According to r²SCAN, the (110) surface of Ba5Ti4MoO15 in Cmmm (ending in BaO over TiO2, BaO and MoO2) has an E_vac − E_F of 2.69 eV.
At the r²SCAN+rVV10 level, the (110) face of rock-salt tin antimonide in Fm-3m, No. 225 (terminated by half a layer of SnSb, with SnSb beneath) shows an E_vac − E_F of 4.46 eV.
According to r²SCAN+rVV10, the (001) surface of Ag2ZnSnTe2S2 in Fmm2 (ending in half a plane of Ag over 2 S) has an E_vac − E_F of 4.81 eV.
At the r²SCAN level, the (010) face of SrZn2 in Imma, No. 74 (Zn-terminated, with Zn beneath) shows an E_vac − E_F of 3.96 eV.
According to r²SCAN, the (10-10) face of hcp zirconium (Zr-terminated, with Zr beneath) has an E_vac − E_F of 3.75 eV. Experiment gives Zr (P63/mmc) a work function of 4.12 eV (thermionic emission).
According to r²SCAN, the (010) face of Ir2Al9 in P2_1/c, No. 14 (Al-terminated, with Al beneath) has an E_vac − E_F of 4.39 eV.
At the r²SCAN level, the (010) face of MnRu6Si5 in Cmmm, No. 65 (Ru2Si2-terminated, with MnRu2Si beneath) shows an E_vac − E_F of 5.00 eV.
At the r²SCAN level, the (0001) surface of Yb2Sn in P63/mmc (ending in YbSn over Yb) shows an E_vac − E_F of 3.39 eV.
According to r²SCAN, the (110) face of Sc6In2O in Fm-3m, No. 225 (terminated by half a layer of Sc, with Sc2In2O beneath) has an E_vac − E_F of 3.43 eV.
According to r²SCAN, the (100) face of Sc3Co2Si4 in C2/m, No. 12 (Sc-terminated, with Si beneath) has an E_vac − E_F of 3.23 eV.
At the r²SCAN level, the (001) face of CeFe2Al10 in Cmcm, No. 63 (Al-terminated, with Al and Fe2Al2 beneath) shows an E_vac − E_F of 4.19 eV.
At the r²SCAN level, the (100) face of MnIr5 in P2/m, No. 10 (Ir-terminated, with Ir, Ir, Ir and Ir beneath) shows an E_vac − E_F of 5.23 eV.
According to r²SCAN, the (010) face of Y3Ge7 in Cmmm, No. 65 (terminated by half a layer of Ge, with YGe beneath) has an E_vac − E_F of 4.69 eV.
At the r²SCAN+rVV10 level, the (001) face of In3BiTe in P2_1/m, No. 11 (In-terminated, with Te beneath) shows an E_vac − E_F of 4.19 eV.
At the r²SCAN level, the (001) face of RhSnS in P2_1/c, No. 14 (Sn-terminated, with RhS beneath) shows an E_vac − E_F of 4.78 eV.
At the r²SCAN level, the (100) face of CrPd5As in P4/mmm, No. 123 (Pd3As-terminated, with CrPd2 beneath) shows an E_vac − E_F of 4.82 eV.